DFT-r2SCAN gives Ti2Fe2RhPtAl2 [P-4m2] (remark: metallic, and in good metals electrons carry most of the heat) a ratio of bulk modulus to shear modulus of 2.10, a P-wave velocity V$_P$ of 5.77 km s⁻¹, a shear wave velocity of 3.11 km s⁻¹, an average elastic wave velocity v$_m$ of 3.48 km s⁻¹, a T$_D$ of 435 K and a lower limit of lattice thermal conductivity of 1.2 W/m-K. DFT-r2SCAN gives TiMgB$_4$ [Immm, #71] (remark: metallic, and in good metals electrons carry most of the heat) a ratio of bulk modulus to shear modulus of 1.04, a P-wave velocity V$_P$ of 11.4 km s⁻¹, a shear wave velocity of 7.40 km s⁻¹, an average elastic wave velocity v$_m$ of 8.11 km s⁻¹, a T$_D$ of 1162 K and a lower limit of lattice thermal conductivity of 3.4 W/m-K.